DFT results

| Compound | Space group | Case | Theory | Remark | Result |
|---|---|---|---|---|---|
| ScYS3 | Pnma | - | DFT-r2SCAN | without LO-TO splitting | top optical phonon 394 cm-1 |
| PrSF | P4/nmm | - | DFT-r2SCAN | - | electron Frohlich coupling 1.43; electron polaron binding 63 meV; electron polaron mass 0.53 m_e; hole Frohlich coupling 1.95; hole polaron binding 86 meV; hole polaron mass 1.0 m_e |
| 1T-TaS2 | P-3m1 | - | r2SCAN+rVV10 | - | percent change of axes for 1 percent of volume (a) 0.13; percent change of axes for 1 percent of volume (c) 0.74 |
| Nb2Ru3Sn2 | R3m | - | DFT-r2SCAN | - | largest shear thickness coupling k2 3.7 %; largest clamped film e31f 2.02 C/m²; largest harvesting figure 7.6 GPa |
| Ta4Sr5O15 | P-3c1 | T = 600 K | DFT-r2SCAN | - | cubic forces at classical thermal displacements percent of harmonic 20; four phonon percent of heat carrying phonons scattering 16; tunnelling percent of conductivity 46 |
| 2H-SnS2 | P-3m1 | electron carriers | PBEsol on HSE06 bands | The power factor isn't converged with the carriers' mesh of wavevectors | conductivity mass at 300 K (a) 0.36 m_e; conductivity mass at 300 K (c) 1.0 m_e |
| GaZnIrTi | F-43m | - | DFT-r2SCAN | has imaginary modes | most imaginary phonon frequency -13 cm-1; highest phonon frequency 312 cm-1; highest longitudinal phonon frequency at gamma 259 cm-1 |
| TbTlSe2 | R-3m | T = 600 K | r2SCAN+rVV10 | - | lattice thermal conductivity within one 100 nm grain (a) 0.72 W/(m K); lattice thermal conductivity within one 100 nm grain (b) 0.72 W/(m K); lattice thermal conductivity within one 100 nm grain (c) 0.47 W/(m K) |